Simulation summary

Task: estimate the r²SCAN result for chromium/boron phosphide (001).
Answer: specific interface energy γi 1.51 J m⁻²

Task: estimate the r²SCAN result for nitinol/diamond(110).
Answer: specific interface energy γi 2.96 J m⁻²

Q: What does r2SCAN with HSE06 band edges give for VNi₂Ga/indium arsenide (110) (remark: this method failed its lab check)?
A: The n-SBH is -0.62 eV and the p-SBH is 0.87 eV.

Task: estimate the HSE06 with r2SCAN's spin-orbit shift result for a platinum ditelluride/Mo₀.₇₅W₀.₂₅S₂ heterobilayer.
Answer: computed energy gap of Mo₀.₇₅W₀.₂₅S₂ 2.064 eV and computed energy gap of PtTe₂ 0.646 eV

Q: What does r²SCAN give for the Ta₃Fe/a-ZrO₂ interface (remark: a learned potential made the glass; this method failed a lab check: effective work function on HfO₂)?
A: The EWF is 3.899 eV.

Q: What does r2SCAN with HSE06 band edges give for vanadium diboride/zinc sulfide (110) (remark: this method failed its lab check)?
A: The n-SBH is 1.52 eV and the p-SBH is 1.84 eV.

Q: What does r2SCAN+rVV10 give for Pm-3m MgAu(111) on P-3m1 Pr2O3(0001)?
A: The shortest interatomic distance across the interface is 2.00 Å and the interfacial dipole energy is 0.39 eV.

Q: What does r2SCAN+rVV10 with HSE06 band edges give for the cubic cesium auride (110)/tetragonal Cu₂CdSiTe₄(001) interface?
A: The valence-band edge of CsAu above that of Cu₂CdSiTe₄ is -0.15 eV and the conduction-band edge of CsAu above that of Cu₂CdSiTe₄ is -0.22 eV.

Q: What does HSE06 with spin–orbit coupling give for the CdS₀.₈₇₅Se₀.₁₂₅/Hg₀.₆₈₇₅Zn₀.₃₁₂₅S₀.₆₈₇₅Te₀.₃₁₂₅ heterojunction, (001) orientation, at the in-plane lattice constant of InP?
A: The conduction-band edge of Hg₀.₆₈₇₅Zn₀.₃₁₂₅S₀.₆₈₇₅Te₀.₃₁₂₅ above that of CdS₀.₈₇₅Se₀.₁₂₅ is -0.451 eV and the computed energy gap of CdS₀.₈₇₅Se₀.₁₂₅ is 1.969 eV.

Q: What does HSE give for the tetragonal copper gallium sulfide (110)/cubic beryllium selenide (110) interface?
A: The valence-band edge of CuGaS₂ above that of BeSe is 0.37 eV.

Q: What does r2SCAN with hybrid band edges give for an a-Al₀.₇Si₀.₃O₁.₂N₀.₃/gallium nitride gate stack (remark: a learned potential made the glass; this method failed a lab check: barrier for electrons)?
A: The conduction-band edge of Al₀.₇Si₀.₃O₁.₂N₀.₃ above that of GaN is 2.714 eV.

Task: estimate the HSE06 with r2SCAN's spin-orbit shift result for a ZrSSe/palladium diselenide heterobilayer.
Answer: computed energy gap of PdSe₂ 2.252 eV and computed energy gap of ZrSSe 1.376 eV